Calculations on the band of the rock of CH3 bonded to C (mixed with the twist of CH2 bonded to C and Zn; the lower in wavenumber of 2 such; 2 modes per cell) at the reacting site after the step O-H* + ZnEt2 → O-ZnEt* + C2H6 on amorphous InGaZnO4 surface with 6.9 OH groups per nm² (1.2 nm² surface cell) with rev-vdW-DF2 (remark: such values missed their lab check in r2SCAN+rVV10; one small patch, and a learned potential made the glass; the product may have lower forms) yield an ω_harm (intensity-weighted mean) of 930 cm-1.
Calculations on a Mn_Ga-Be_Ga pair in wurtzite GaN (charge +1, Cs symmetry, local vibrational mode: the highest of 3 found about its light atoms, in a phonon gap) with DFT-r2SCAN (remark: its lab check passed, but had no case like this) yield a harmonic vibrational frequency of 473 cm-1 and a ν̃_harm (¹⁴N → ¹⁵N at an N 1.74 Å from the defect Be) of 468 cm-1.
Calculations on the band of the Si-O stretch of OH bonded to Si (mixed with the motion of the slab's own bonds; bend of OH bonded to Ge; 6 modes per cell) at the reacting site before the step Ge-O-H* + HfCl4 → Ge-O-HfCl3* + HCl (earlier: GeCl4 binds at O-H and loses Cl as HCl, then H2O replaces the grafted group's Cl with OH, releasing HCl (three times)) on α-cristobalite SiO2(101) surface with 4.9 single silanol groups per nm² (1.6 nm² surface cell) with rev-vdW-DF2 (remark: such values missed their lab check in r2SCAN+rVV10) yield an ω_harm (intensity-weighted mean) of 896 cm-1.
Calculations on the band of the rock of NH2 bonded to Mo and N (mixed with the twist of NH2 bonded to Mo and N; bend of NH bonded to two Mo and N; one mode per cell) at the reacting site after the step N2H4 → NHNH2* + H* (N2H4 dissociates at a bond to H) on clean Mo(110) (1.1 nm² surface cell) with rev-vdW-DF2 (remark: such values missed their lab check in r2SCAN+rVV10; the product may have lower forms) yield a harmonic frequency of 562 cm-1.
Calculations on the band of the symmetric Ti-N stretch of N bonded to two C and Ti (one mode per cell) at the reacting site after the step Ti(NMe2)4 → Ti(NMe2)3* + NMe2* on (2×2)-O/Ru(0001), 0.25 ML in hcp hollow sites (1.0 nm² surface cell) with DFT-PBEsol (remark: such values missed their lab check in r2SCAN+rVV10; the product may have lower forms) yield a harmonic frequency of 534 cm-1.
With DFT-r2SCAN, we obtain for Zn on Ga's site next to interstitial H in zinc-blende GaSb in F-43m (charge 0, C3v symmetry, local vibrational mode: the 2nd highest of 2, a bend or wag of H across its bonds to Sb and Zn, 2-fold degenerate) (remark: less sure, as it changed much with one k-point) a harmonic vibrational frequency of 302 cm-1.
With rev-vdW-DF2, we obtain for the band of the C-H stretch of CH3 bonded to N (the lower in wavenumber of 2 such; 3 modes per cell) at the reacting site after the step Ti(NMe2)4 → Ti(NMe2)3* + NMe2* on clean Ir(111) (1.0 nm² surface cell) (remark: such values missed their lab check in r2SCAN+rVV10; the product may have lower forms) an ω_harm (intensity-weighted mean) of 2810 cm-1.
With rev-vdW-DF2, we obtain for the band of the antisymmetric C-H stretch of CH3 bonded to N (4 modes per cell) at the reacting site before the step SiMe3* → SiMe2* + Me* (earlier: SiMe3(NMe2) dissociates at its bond to NMe2) on clean Al(111) (1.1 nm² surface cell) (remark: such values missed their lab check in r2SCAN+rVV10) an ω_harm (intensity-weighted mean) of 2968 cm-1.
Calculations on a H_i-B_C pair in 3C-CSi in F-43m, No. 216 (3C polytype, charge 0, C2v symmetry, local vibrational mode: the 2nd highest of 3, a bend or wag of H across its bond to B) with HSE06 at r²SCAN's lattice yield a harmonic vibrational frequency of 1567 cm-1.
Calculations on the band of the C-H stretch of CH3 bonded to Al and Hf (the higher in wavenumber of 2 such; one mode per cell) at the reacting site after the step O-H* + AlMe3 → O-AlMe2* + CH4 on hydroxylated monoclinic HfO2(-111) slab carrying 2.3 bridging and 2.3 terminal OH groups per square nanometer (1.3 nm² surface cell) with rev-vdW-DF2 (remark: such values missed their lab check in r2SCAN+rVV10; the product may have lower forms) yield a harmonic frequency of 2925 cm-1.
With DFT-PBEsol, we obtain for the band of the N-H stretch of weakly hydrogen-bonded NH bonded to three Al (2 modes per cell) at the reacting site before the step O-H* + MoO2Cl2 → O-MoO2Cl* + HCl on saturated AlN(10-10) with one Al–OH bond per topmost Al and one N–H bond per topmost N (0.9 nm² surface cell) an ω_harm (intensity-weighted mean) of 3207 cm-1.
Calculations on the band of the wag of GeH2 bonded to Ge (one mode per cell) at the reacting site after the step Ge2H6(g) → Ge2H5* + H* (at neighbouring atoms of two dimers in one row (bare Si and bare Ge)) on Si(001)-2×1 surface without adsorbates (2.4 nm² surface cell) with r²SCAN+rVV10 (remark: the product may have lower forms) yield a harmonic frequency of 503 cm-1 and a harmonic frequency with H replaced by D of 366 cm-1.
Calculations on the band of the rock of CH3 bonded to Si (the highest in wavenumber of 4 such; 3 modes per cell) at the reacting site after the step N-H* + SiMe3(NMe2) → N-SiMe3* + HNMe2 on a-Si3N4 surface model with NH2 and NH terminations (areal densities of 4.3 and 4.3 nm⁻², respectively) (1.2 nm² surface cell) with rev-vdW-DF2 (remark: such values missed their lab check in r2SCAN+rVV10; one small patch, and a learned potential made the glass; the product may have lower forms) yield an ω_harm (intensity-weighted mean) of 836 cm-1.
Calculations on a Mg_In-Be_In pair in ZB InP (charge 0, Cs symmetry, local vibrational mode: the 6th highest of 11 found about its light atoms, mostly of atoms other than the defect's Be and Mg, in a phonon gap) with DFT-r2SCAN (remark: its lab check passed, but had no case like this; the defect has a further local mode, which wasn't calculated; further local modes may be missing) yield a harmonic vibrational frequency of 272 cm-1.
Calculations on a Va_Te-P_Te pair in sphalerite-type CdTe (charge +1, Cs symmetry, local vibrational mode: the highest of 4 found about its light atoms, mainly a stretch of Cd-P) with HSE06 at r²SCAN's lattice yield a harmonic frequency calculated in the 64-atom host supercell with one k-point of 337 cm-1.